## τ-MnAl [P4/mmm], -2.4% biaxial strain in the (110) plane, other dimensions held
hybrid DFT (HSE06) results
remark: doubtful
energy relative to the unstrained cell: 13.18 meV/atom
mean in-plane stress, positive in tension: -5.902 GPa

## zinc oxide ZnO [F-43m], +1.12% shear strain between [001] and [110]
rigid-ion Morse (force field) results
energy relative to the unstrained cell: 0.315 meV/atom
shear stress: 0.794 GPa

## Pt3 S1 Se2 Te3 [P3m1], +2% uniaxial strain along [1-100]
HSE06+D3(BJ) results
energy relative to the unstrained cell: 3.814 meV/atom
uniaxial stress, positive in tension: 2.971 GPa

## silver tantalum oxide AgTaO3 [C2/m], -0.8% biaxial strain in the (010) plane
DFT (r2SCAN) results
energy relative to the unstrained cell: 1.103 meV/atom
mean in-plane stress, positive in tension: -1.557 GPa

## sodium aluminum selenide NaAlSe2 [C2/c], -1.6% biaxial strain in the (001) plane
PET-OMat-S+D3(BJ) (machine-learned potential) results
remark: doubtful: it relaxed to a cell whose proportions differ from the given one's by over 8%
energy relative to the unstrained cell: 1.765 meV/atom
mean in-plane stress, positive in tension: -0.777 GPa

## γ-TeO2, +3% shear strain between [010] and [001]
optB88-vdW results
remark: doubtful: it relaxed to a cell whose proportions differ from the given one's by over 8%
energy relative to the unstrained cell: 2.245 meV/atom
shear stress: 1.524 GPa

## CdI2-type VI2 [P-3m1], +3% uniaxial strain along [1-100]
MACE-MPA-0+D3(BJ) (machine-learned potential) results
energy relative to the unstrained cell: 5.235 meV/atom
uniaxial stress, positive in tension: 1.730 GPa

## chalcopyrite CuGaTe2, -0.75% uniaxial strain along [001]
DFT (PBEsol) results
energy relative to the unstrained cell: 0.221 meV/atom
uniaxial stress, positive in tension: -0.350 GPa